DFT (PBEsol) run on monoclinic ScCu3Ga2O6 [C2/m] finished: min. optical phonon freq. at Γ (imag. as negative) = 62.32 1/cm
DFT (PBEsol) run on orthorhombic GaAl2As3 [Imm2] finished: min. optical phonon freq. at Γ (imag. as negative) = 79.89 1/cm, mean electronic dielectric constant ε∞ = 10.80
PET-OMat-S (machine-learned potential) run on trigonal MgZnPI [P3m1], biaxially strained by +0.8% in the (0001) plane finished: min. optical phonon freq. at Γ (imag. as negative) = 46.70 1/cm
DFT-LDA run on rhombohedral ZrTiSiN [R3m] finished: min. optical phonon freq. at Γ (imag. as negative) = 167.1 1/cm
SevenNet-0 (machine-learned potential) run on tetragonal Co2ZrSi2 [I4/mmm], -2.25% [110] uniaxial strain, lateral dimensions fixed finished: min. optical phonon freq. at Γ (imag. as negative) = 135.5 1/cm
MEAM (force field) run on B2 NiMn [Pm-3m], biaxially strained by +1% in the (001) plane finished: min. optical phonon freq. at Γ (imag. as negative) = 303.5 1/cm
RPBE run on monoclinic TaWMo2 [P2/m] finished: min. optical phonon freq. at Γ (imag. as negative) = 141.5 1/cm
PET-MAD-S 1.6 (machine-learned potential) run on monoclinic In2GaAsSb2 [Pm] finished: min. optical phonon freq. at Γ (imag. as negative) = 35.82 1/cm
PET-OMat-S+D3(BJ) (machine-learned potential) run on rhombohedral KLaO2 [R-3m], biaxially strained by +1.2% in the (10-10) plane finished: min. optical phonon freq. at Γ (imag. as negative) = 83.91 1/cm
GFN1-xTB (tight binding) run on Nb2SSe3 [P3m1] finished: min. optical phonon freq. at Γ (imag. as negative) = -37.94 1/cm
PET-OMat-S (machine-learned potential) run on hexagonal CsLaTi2Se6 [P-6m2] finished: min. optical phonon freq. at Γ (imag. as negative) = -85.65 1/cm
r²SCAN+rVV10 run on orthorhombic BN [Fmm2] finished: min. optical phonon freq. at Γ (imag. as negative) = 765.5 1/cm
revPBE run on tetragonal HfZrN2 [P4/mmm] finished: min. optical phonon freq. at Γ (imag. as negative) = 170.8 1/cm
DFT (PBEsol) run on cubic Cs2AgSbCl6, biaxially strained by +2% in the (110) plane finished: min. optical phonon freq. at Γ (imag. as negative) = 15.28 1/cm, mean electronic dielectric constant ε∞ = 4.745, long-wavelength index of refraction (isotropic average) = 2.178
DFT (PBEsol) run on CdF2, free-standing 2D crystal finished: min. optical phonon freq. at Γ (imag. as negative) = 260.9 1/cm
DFT (PBEsol) run on cubic In4As3P [P-43m] (remark: doubtful) finished: min. optical phonon freq. at Γ (imag. as negative) = 51.05 1/cm
vdW-DF-cx run on ScSbSeTe2, free-standing 2D crystal finished: min. optical phonon freq. at Γ (imag. as negative) = 56.34 1/cm
MACE-MPA-0 (machine-learned potential) run on rhombohedral MgSnN2 [R3m], constrained to the MgGeN2 lattice finished: min. optical phonon freq. at Γ (imag. as negative) = 86.64 1/cm
r²SCAN+rVV10 run on tetragonal TiSiC2 [P-4m2] finished: min. optical phonon freq. at Γ (imag. as negative) = 277.8 1/cm
PET-OMAD-S (machine-learned potential) run on cubic BaZrO3 [Pm-3m] finished: min. optical phonon freq. at Γ (imag. as negative) = 89.72 1/cm
MACE-MPA-0 (machine-learned potential) run on rhombohedral ScInAl2O6 [R3], +2% biaxial (11-20) strain at constant perpendicular cell length finished: min. optical phonon freq. at Γ (imag. as negative) = 161.6 1/cm
vdW-DF2 run on 1T-HfSe2 [P-3m1], biaxially strained by +0.5% in the (0001) plane finished: min. optical phonon freq. at Γ (imag. as negative) = 64.58 1/cm
PW91 run on NiAs-type NiTe [P63/mmc], -0.5% biaxial strain in the (0001) plane finished: min. optical phonon freq. at Γ (imag. as negative) = 128.3 1/cm
non-SCC DFTB (tight binding) run on cubic SiO2 [Fd-3m], uniaxially strained by +1.2% along [111] finished: min. optical phonon freq. at Γ (imag. as negative) = -105.3 1/cm